Simulation summary

Formula, Symmetry, Case, Theory, Remark, Magnetic moment [μB per atom], experiment
V2W2STe7, P3m1, biaxially strained by +1% in the (0001) plane, TM, -, 0.16, -
CoFe2B2, P4/mbm, -, HISS, -, 1.33, -
TiTe3, P4/mmm, -, LDA, -, 0.44, -
Mg5Ti4Sc, P4/mmm, -, r2SCAN, -, 0.45, -
Ag2EuSi2, I4/mmm, biaxially strained by -0.8% in the (110) plane, r2SCAN, -, 1.36, -
Zn2CoFeZr8, I4/mmm, -, r2SCAN, -, 0.15, -
Ga2Ni4GdLa, P-6m2, at 8 GPa, r2SCAN, -, 0.90, -
Pd12Mn3Mo, P4/mmm, -, PBEsol, -, 0.85, -
Ta2Mn3Al, P4/mmm, -, HSE06, -, 0.33, -
Co, Pm-3n, -, rSCAN, -, 1.83, Co (P63/mmc): saturation moment per atom = 1.72 μB (bulk)
VLiNa2H6, Fm-3m, -, r2SCAN+SOC, -, 0.20, -
CoFeSi, P63/mmc, in the FeCoGa lattice, PBEsol, -, 0.81, -
ScVCu4Ga2, P4/mmm, -, LDA (VWN), not the ground state, 0.26, -
CoAu4Zr5, P4/mmm, -, r2SCAN, -, 0.21, -
Co7Mn, Fm-3m, at 6 GPa, OFR2, -, 1.64, -
CoMo4Nb, F-43m, -, r2SCAN, not the ground state, 0.56, -
Co3Ir3W2, P-6m2, -, r2SCAN, -, 0.42, -
SnFeU, P-62m, -, PBEsol+SOC, doubtful, 0.00, -
Al2CuCo3, P3m1, at 6 GPa, v2-sregTM, -, 0.64, -
Al4Ni2PtCo, P4mm, -, LDA, -, 0.00, -
C6H6Cl6FeO9Ru2, P-1, at 1.5 GPa, vdW-DF-cx, -, 0.13, -
CoIr3, C2/m, 120° spiral magnetic order, LDA, -, 0.00, -
D019 Fe3Ge, P63/mmc, spins up-up-down-down, LDA, -, 0.00, "Fe3Ge (Ni3Sn type (D019), P63/mmc): saturation moment per atom = 1.65 μB (extrapolated to 0 K)"
MnB2, P6/mmm, -, vdW-DF-cx+SOC, -, 0.00, saturation moment per atom = 0.0633 μB (AlB2 type)
C32H22CuN8O4S4, P1, at 2 GPa, B1WC, -, 0.01, -
GaFeInF6, C2, 90° spiral magnetic order, PBEsol, -, 0.00, -
NiCuBaF6, C2, -, MS2, -, 0.33, -
Y2Ru2O7, Fd-3m, -1% biaxial strain in the (001) plane, PBEsol, -, 0.06, -
FePd2Ni, P4/mmm, -, WC, -, 1.13, -
Ga2Mn2Sm, I4/mmm, -, HSE06, not the ground state, 2.51, -
SrCuCd2F8, Cmmm, -, HSE06, -, 0.08, -
TiNb2Pb, P42/mmc, -, PBEsol, -, 0.00, -